When the gas-phase reaction WO2I2 → WO2I + I is calculated with a collision-limit estimate on r2SCAN-D4//PBE0-D3(BJ) with Lindemann falloff (remark: not checked against measurements), the upper-limit log10 k (k in s⁻¹) at 300 °C with 100 Pa of N2 as bath gas is -13.2.
When the gas-phase reaction Ru(dmpd)2 → Ru(dmpd) + dmpd (dmpd: 2,4-dimethylpentadienyl) is calculated with ωB97M(2)//PBE0-D3(BJ) (remark: not checked against measurements; far from the other functionals), the ΔH_298K of reaction is 506.0 kJ mol⁻¹.
We ran PBE0-D3(BJ)//ωB97X-D3(BJ) on gaseous CF3COOH (name: trifluoroacetic acid) and found that its IE_v is 11.74 eV and its adiabatic ionisation energy is 11.22 eV.
We ran RPBE on r2SCAN+rVV10 geometries on lone Li atom on a substrate-free pristine 1H-MoSe2 single layer (remark: the same calculation in r2SCAN+rVV10 missed its lab check) and found that its adsorption energy at the most stable site, relative to the isolated atom (positive = bound) is 1.08 eV and its saddle-point energy for passing through, measured from the free-atom limit is 1.65 eV.